Computed values

At the r²SCAN ΔSCF on r²SCAN+rVV10 geometries level, a surface W atom (bonded to 10 W, and to 3 C of the adsorbate; 0.1 Å above the adsorbate-free surface's top heavy atom) beside intact adsorbed Mo(C6H6)2 on pristine W(110) (at a coverage of 0.88/nm²) (remark: its lab check passed, but had no case like this; partly dissociated, with a bond stretched by over 18%) shows a W 4f7/2 BE (vs. E$_F$, one-point calibration to experiment) of 31.27 eV, a W 4f7/2 relative binding energy (substrate line set to zero) of -0.12 eV, a W 4f7/2 CLS in the initial-state approximation, relative to the substrate peak of -0.02 eV and a screening component of the substrate-referenced tungsten 4f7/2 binding-energy shift of -0.10 eV.